Formula & System & Theory & Remark & net unpaired spin on all hafnium atoms combined [electrons] & net unpaired spin on all oxygen atoms combined [electrons] & net unpaired spin on all silicon atoms combined [electrons] & net unpaired spin on all titanium atoms combined [electrons] \\
\hline
ferroelectric orthorhombic HfO2 & complex formed by a Ti dopant on a Hf site and a Si dopant on a Hf site, charge state -3, total spin 3/2, approximate point group C1 & HSE & a state with opposed spins is lower; the ground state is unsure; the electron may be partly the host's own & 0.12 & 0.60 & 0.61 & 1.68 \\